r2SCAN predicts that an interstitial H atom in c-boron phosphide (charge +1) (remark: rough, as an atom is too loosely held to be harmonic; its structure depends on the supercell's size) has a stretching force constant between H and B (the nearest B) of 7.5 eV/Å², a stretching force constant between H and P (the nearest P) of 10.3 eV/Å², a stretching force constant between H and P (the 2nd nearest P) of 2.1 eV/Å², a stretching force constant between H and B (the 2nd nearest B) of 1.6 eV/Å² and a stretching force constant between H and B (the 3rd nearest B) of 1.6 eV/Å².